Calculated properties

Calculations on a neutral Sr vacancy (8-fold site) in Sr3Ir2O7 [Ccce] (48-atom cell, from the pure elements) with r2SCAN meta-GGA yield a defect formation energy of 6.75 eV.